Simulation summary

crystal & symmetry & theory & mean Bi on-site force constant [N/m] & mean As on-site force constant [N/m] & mean S on-site force constant [N/m] \\
\hline
As$_2$BiS$_4$ & P1 & r²SCAN+rVV10 & 99 & 156 & 107 \\